* amorphous indium gallium zinc oxide with an atomic ratio of In:Ga:Zn = 5:1:6, H atom (of a hydroxyl; nearest O at 1.008 and 1.58 Å; its O has Zn at 1.96 Å (which has 4 O), Zn at 1.99 Å (4 O), In at 2.18 Å (4 O)) at interstitial H (charge +1; as a hydroxyl; nearest metals Zn at 2.4 Å, Zn at 2.4 Å, In at 2.6 Å, Ga at 2.7 Å and In at 2.9 Å): HSE06 on r2SCAN geometries (remark: such values missed their lab check, which had only other elements; a learned potential made the glass) ²H NMR quadrupolar coupling parameter C_Q 0.172 MHz, η (EFG) 0.04
* CrO2Cl2 + CH3 → CrO2Cl + CH3Cl (abstraction, gas phase): transition-state theory with Eckart tunneling on r2SCAN-D4//ωB97X-D3(BJ) (remark: not checked against measurements) log₁₀ of the second-order rate constant (cm³ molecule⁻¹ s⁻¹) in the infinite-pressure limit at 100 °C -10.6, log₁₀ of the second-order rate constant (cm³ molecule⁻¹ s⁻¹) in the infinite-pressure limit at 200 °C -10.9, log₁₀ of the second-order rate constant (cm³ molecule⁻¹ s⁻¹) in the infinite-pressure limit at 300 °C -11.0, log₁₀ of the second-order rate constant (cm³ molecule⁻¹ s⁻¹) in the infinite-pressure limit at 400 °C -11.1